Q: What does r2SCAN+rVV10 give for Ag2MnSiO4 (Pmn21, orthorhombic)?
A: The density is 5.73 g/cm³, the energy above competing phases is 245 meV/atom and the cohesive energy is 4.93 eV/atom.

Q: What does r2SCAN+rVV10 give for the Bi2Ge2S7(0 1 -1) surface (P1, triclinic)?
A: The surface energy is 0.21 J/m2.

Q: What does r2SCAN+rVV10 give for δ-AuSn (P63/mmc)?
A: The density is 11.59 g/cm³, the energy above competing phases is -42 meV/atom, the cohesive energy is 3.78 eV/atom and the states at Fermi level is 0.32 per eV per atom.
As measured, it has a density of 11.6 g/cm³ (NiAs type).

Q: What does DFT (r2SCAN) give for the (21-30) surface of 4H-SiC (P63mc)?
A: The surface energy is 3.15 J/m2.
In experiments on SiC (phase not stated), the mean surface energy is 2.8 J/m² (ceramic).

Q: What does r2SCAN+rVV10 give for KNbTe2 (P21/m, monoclinic)?
A: The energy of the cheapest swap of two unlike atoms is 2.35 eV.

Task: estimate the r2SCAN+rVV10 result for the AgBiP2S6(1 1 0) surface (P21, monoclinic).
Answer: surface energy 0.30 J/m2

Q: What does the study of a magnetic slab (r2SCAN) give for Co3Sn2S2 (R-3m)?
A: The rise of the most magnetic element's moment at the face is -0.42 μB.

Task: estimate the r2SCAN+U+rVV10 result for Cu(NO3)2 (Pbca, orthorhombic).
Answer: density 3.08 g/cm³ and energy above competing phases -69 meV/atom

Task: estimate the DFT (r2SCAN) result for the Fe2Co(1 0 2) surface (I4/mmm, tetragonal).
Answer: work function 4.46 eV

Q: What does DFT (r2SCAN) give for Gd8Y4Al17Si3O45N3 (P1, triclinic)?
A: The bulk modulus is 186 GPa.

Task: estimate the DFT (r2SCAN) result for the (103) surface of ScWOs (Imma).
Answer: work function 3.91 eV

Q: What does DFT (r2SCAN) give for HgZn4Ga16Ge3As24 (P2)?
A: The volume is 22.9 Å³/atom.